Crystal, Case, Theory, Remark, Result
In substituting on the Cu site at the (211) twin interface in the θ phase CuAl₂, "solute on the Cu site 0.5 Å away from the interface plane, boundary area of 0.74 nm² per solute atom", r2SCAN meta-GGA, "not checked against measurements; a lower, rearranged form isn't counted", "solute binding energy relative to a substitutional site in bulk CuAl₂, negative if bound -0.25 eV"
Mn substituting for Cu at the coincidence interface of Al-terminated θ-CuAl2(001) with two sheets of graphene, "one solute atom per 1.08 nm², matched at 3:20 surface cells, rotated by 15°, graphene strained by 3.5% and -0.4%", r²SCAN+rVV10, "not checked against measurements; an idealized interface, with no sites tried inside the graphene", "solute binding energy at the most stable site relative to a substitutional site in bulk CuAl₂, negative if bound 0.25 eV"
Co substituting for Al at the coincidence interface of Al-terminated θ-CuAl2(001) with O-terminated α-quartz SiO2(0001), "one solute atom per 1.08 nm², matched at 3:5 surface cells, rotated by 15°, SiO2 strained by 3.5% and -0.4%", r2SCAN meta-GGA, "not checked against measurements; an idealized interface, with no sites tried inside the SiO2; the partner has distorted; may depend strongly on the coverage; the solute relaxes over 1 Å off that site", "solute binding energy at the most stable site relative to a substitutional site in bulk CuAl₂, negative if bound -1.04 eV"